Simulation summary

[r²SCAN+rVV10] tetragonal Ba₃GeO₅ in I4/mcm, #140: rigidity modulus = 42 GPa, Young's modulus = 107 GPa
[r²SCAN+rVV10] triclinic Sb₈Se₉S₃ in P1̄, #2: E_form = -0.29 eV per atom